Calculated properties

* AlGa3In4P8 (space group #6), neutral In vacancy (site 1 of 4), 32-atom cell: DFT-r2SCAN (remark: doubtful) total magnetization of the cell 1.001 μ_B
* AlAgS2 (space group #156), Nb atom occupying an Ag lattice site, 1 in 9: DFT-r2SCAN total magnetization of the cell 4 μ_B, largest local magnetic moment (spin contribution) 1.920 μ_B
* CaSr4Te5 (space group #139), neutral Sr vacancy (site 2 of 2), 30-atom cell: r2SCAN+D3(BJ)-ATM (remark: doubtful: the moment doesn't fit the electron count, so bands are partly filled on this k-mesh) total magnetization of the cell 1.517 μ_B, largest local magnetic moment (spin contribution) 0.595 μ_B
* BeSrSbH (space group #156), neutral Be self-interstitial, 72-atom cell: optB88-vdW (remark: doubtful) total magnetization of the cell 0.230 μ_B, largest local magnetic moment (spin contribution) 0.030 μ_B